First-principles data

Calculations on orthorhombic MgPd₂Si [#62] with r²SCAN yield an electrons per atom (filled shells, Pd 4d) of 9.4, a band centre from the Fermi level (filled shells, Pd 4d) of -3.70 eV, an electrons per atom (filled shells, Si 3p) of 3.2 and a band centre from the Fermi level (filled shells, Si 3p) of -4.03 eV.
Calculations on hexagonal Mg₃NiRh₂Zn₃ [#189] with r²SCAN yield an electrons per atom (filled shells, Ni 3d) of 9.1, a band centre from the Fermi level (filled shells, Ni 3d) of -1.69 eV, an electrons per atom (filled shells, Rh 4d) of 8.9, a band centre from the Fermi level (filled shells, Rh 4d) of -2.06 eV, an electrons per atom (filled shells, Zn 3d) of 10 and a band centre from the Fermi level (filled shells, Zn 3d) of -7.33 eV.
With r2SCAN+rVV10, we obtain for tetragonal CaPbSe₂ [#123] an electrons per atom (filled shells, Pb 6s) of 1.9, a band centre from the valence band top (filled shells, Pb 6s) of -7.49 eV, an electrons per atom (filled shells, Pb 6p) of 1.7, an electrons per atom (filled shells, Se 4p) of 5.0 and a band centre from the valence band top (filled shells, Se 4p) of -2.61 eV.
Calculations on NiMnPdS4 [Imma] with r²SCAN yield an electrons per atom (filled shells, Ni 3d) of 8.5, a band centre from the Fermi level (filled shells, Ni 3d) of -2.79 eV, an electrons per atom (filled shells, Mn 3d) of 5.3, a band centre from the Fermi level (filled shells, Mn 3d) of -3.61 eV, an electrons per atom (filled shells, Pd 4d) of 9.0 and a band centre from the Fermi level (filled shells, Pd 4d) of -3.02 eV.
With r2SCAN+rVV10, we obtain for C12H16Cl5N2Sb [P-1] an electrons per atom (filled shells, N 2p) of 3.0, a band centre from the valence band top (filled shells, N 2p) of -7.03 eV, an electrons per atom (filled shells, H 1s) of 0.6, a band centre from the valence band top (filled shells, H 1s) of -6.29 eV, an electrons per atom (filled shells, Sb 5s) of 1.9 and a band centre from the valence band top (filled shells, Sb 5s) of -7.07 eV.
Calculations on rhombohedral BaPdPt₂In₄ [#166] with r²SCAN yield an electrons per atom (filled shells, Ba 5p) of 5.9, a band centre from the Fermi level (filled shells, Ba 5p) of -14.02 eV, an electrons per atom (filled shells, Pd 4d) of 9.4, a band centre from the Fermi level (filled shells, Pd 4d) of -3.27 eV, an electrons per atom (filled shells, Pt 5d) of 9.1 and a band centre from the Fermi level (filled shells, Pt 5d) of -3.22 eV.
With r²SCAN, we obtain for tetragonal Y₂Rh₅Ge₂Bi [#127] an electrons per atom (filled shells, Ge 4p) of 2.7, a band centre from the Fermi level (filled shells, Ge 4p) of -4.59 eV, an electrons per atom (filled shells, Bi 6s) of 1.7, a band centre from the Fermi level (filled shells, Bi 6s) of -11.76 eV, an electrons per atom (filled shells, Bi 6p) of 3.2 and a band centre from the Fermi level (filled shells, Bi 6p) of -4.02 eV.
Calculations on orthorhombic RbAuP [#64] with r2SCAN+rVV10 yield an electrons per atom (filled shells, Rb 4p) of 6.0, a band centre from the valence band top (filled shells, Rb 4p) of -11.94 eV, an electrons per atom (filled shells, Au 5d) of 9.7, a band centre from the valence band top (filled shells, Au 5d) of -4.24 eV, an electrons per atom (filled shells, P 3p) of 4.0 and a band centre from the valence band top (filled shells, P 3p) of -3.07 eV.
Calculations on Ra(H2PO2)2 [Ccce] with r2SCAN+rVV10 yield an electrons per atom (filled shells, H 1s) of 1.1, a band centre from the valence band top (filled shells, H 1s) of -4.02 eV, an electrons per atom (filled shells, P 3p) of 1.9, a band centre from the valence band top (filled shells, P 3p) of -4.91 eV, an electrons per atom (filled shells, O 2p) of 5.1 and a band centre from the valence band top (filled shells, O 2p) of -2.22 eV.
Calculations on hexagonal Zr₃Rh₂IrAl₃ [#189] with r²SCAN yield an electrons per atom (filled shells, Zr 4d) of 2.9, a band centre from the Fermi level (filled shells, Zr 4d) of -2.48 eV, an electrons per atom (filled shells, Rh 4d) of 8.3, a band centre from the Fermi level (filled shells, Rh 4d) of -3.07 eV, an electrons per atom (filled shells, Ir 5d) of 8.1 and a band centre from the Fermi level (filled shells, Ir 5d) of -3.25 eV.
With r²SCAN, we obtain for tetragonal Na₃Hg₂ [#136] an electrons per atom (filled shells, Hg 5d) of 10 and a band centre from the Fermi level (filled shells, Hg 5d) of -7.54 eV.
Calculations on orthorhombic Ta₂Ni₃Rh₃ [#47] with r²SCAN yield an electrons per atom (filled shells, Ta 5d) of 3.9, a band centre from the Fermi level (filled shells, Ta 5d) of -3.53 eV, an electrons per atom (filled shells, Ni 3d) of 8.8, a band centre from the Fermi level (filled shells, Ni 3d) of -1.98 eV, an electrons per atom (filled shells, Rh 4d) of 8.3 and a band centre from the Fermi level (filled shells, Rh 4d) of -3.22 eV.
Calculations on tetragonal LiAg₅Cl₈ [#82] with r²SCAN yield an electrons per atom (filled shells, Ag 4d) of 9.7, a band centre from the Fermi level (filled shells, Ag 4d) of -2.58 eV, an electrons per atom (filled shells, Cl 3p) of 5.6 and a band centre from the Fermi level (filled shells, Cl 3p) of -2.81 eV.
With r²SCAN, we obtain for Ti3Ru4Ga [Pmmm] an electrons per atom (filled shells, Ga 4p) of 2.3 and a band centre from the Fermi level (filled shells, Ga 4p) of -3.47 eV.
Calculations on hexagonal La₃CuSiS₇ [#173] with r²SCAN yield an electrons per atom (filled shells, La 5d) of 1.7, an electrons per atom (filled shells, La 4f) of 0.2, a band centre from the valence band top (filled shells, La 4f) of -1.56 eV, an electrons per atom (filled shells, Cu 3d) of 9.7, a band centre from the valence band top (filled shells, Cu 3d) of -1.49 eV and an electrons per atom (filled shells, Si 3p) of 2.2.
Calculations on rhombohedral In₄HfTe₄ [#148] with r2SCAN+rVV10 yield an electrons per atom (filled shells, Te 5p) of 4.3 and a band centre from the valence band top (filled shells, Te 5p) of -2.73 eV.